- Sn$_{3}$SiGe$_{2}$C$_{2}$ (P3m1): SCAN (remark: doubtful: it includes the strain energy of another functional's geometry) energy of mixing from Sn3SiGe4 and Sn3SiC4 in the P3m1 structure 82.39 meV/atom